Simulation summary

According to vdW-DF-C09, Mg3La3IrPd2 (space group P-62m) has a calculated bandgap of 0.00 eV.
At the r2SCAN+SOC level, Zr substituting for Ca in CaCuIn2 (space group Cmcm) (1 in 8) shows an average DOS within approximately ±0.4 eV of the Fermi level of 0.340 states/eV per atom.
At the SG4 level, a (11$\bar{2}$0) slab of V$_2$CS (space group R$\bar{3}$m) (9.1 Å film) shows an average DOS within approximately ±0.2 eV of the Fermi level of 0.846 states/eV per atom.
According to PBEsol, the point defect Sc$_{\mathrm{Zr}}$ in ZrIrGa$_2$ (space group Cmcm) (1 in 8) has an average DOS within approximately ±0.4 eV of the Fermi level of 0.494 states/eV per atom.
According to PBEsol, Sr$_2$MgAg (space group P4/mmm) has a lowest Γ-point phonon frequency excluding acoustic modes (imaginary reported as negative) of 71.76 cm^-1.
According to r2SCAN, a (0001) slab of Fe$_5$Co$_2$ (space group R$\bar{3}$m) (11.3 Å film) has an average DOS within approximately ±0.2 eV of the Fermi level of 0.521 states/eV per atom, an electron spin polarization in an energy window around E$_F$ of -51.71 % and a maximum local spin moment of 2.969 μB.
At the r2SCAN level, a (001) slab of ScSbO$_4$ (space group P2$_1$/c) (13.2 Å film) shows an ionization potential (IP) of 7.11 eV.
According to PBEsol, La2Ni2Zn (space group C2/m) has a cell volume per atom of 19.5 Å³ per atom.
According to v2-sregTM, a (100) slab of Pt$_2$AuAg$_8$ (space group C2/m) (21.0 Å film) has a WF of 4.93 eV.
At the HSE06 level, BeCd$_3$HgS$_5$ (space group P1) shows a calculated bandgap of 2.20 eV.
According to AM05, the point defect Ni$_{\mathrm{Pd}}$ in Y$_2$PdAs$_2$ (space group P6$_3$mc) (1 in 8) has an average DOS within approximately ±0.4 eV of the Fermi level of 0.254 states/eV per atom.
According to rVV10, a 2D slab of Sb$_2$S$_2$Te (space group R3m) (1 layer) has an electron band mass of 0.13 m_e.
At the r2SCAN+SOC level, the point defect Y$_{\mathrm{Ta}}$ in hexagonal ditantalum nitride (space group P$\bar{3}$1m) (1 in 18) shows an average DOS within approximately ±0.4 eV of the Fermi level of 0.287 states/eV per atom.
According to HSE06, Cu substituting for Pt (site 2 of 2) in D022 VPt3 (space group I4/mmm) (1 in 24) has an average DOS within approximately ±0.4 eV of the Fermi level of 0.512 states/eV per atom, an electron spin polarization in an energy window around E$_F$ of 29.04 %, a M$_{tot}$ per cell of 9.823 μB and a maximum local spin moment of 1.889 μB.
At the PBEsol level, a (110) slab of Y$_8$IrZn$_2$ (space group C2/m) (4.8 Å film) shows a WF of 2.94 eV.
According to r2SCAN+rVV10, a (110) slab of ScFeAl$_2$ (space group P4/mmm) (4.1 Å film) has an average DOS within approximately ±0.2 eV of the Fermi level of 0.657 states/eV per atom and a maximum local spin moment of 2.574 μB.